DFT results

Formula	Space group	System	Method	Result
AgCuHgSnS4	I-4	-	HSE06	mean atomic volume 23.2 Å³/atom
Na₃SrCa₂AsSb₂	Amm2, #38	-	PET-OMat-S (machine-learned potential)	mean atomic volume 28.9 Å³/atom
PbCdSn2Sb4	I-4	-0.8% biaxial strain in the (001) plane	r2SCAN	mean density of states in a window of roughly ±0.2 eV centred on EF 0.315 states/eV per atom; strain energy per atom 0.490 meV per atom; average in-plane stress (σxx + σyy)/2 (tensile > 0) -0.245 GPa
MoAu₄	R3̄m, #166	-	BEEF-vdW	mean atomic volume 17.9 Å³/atom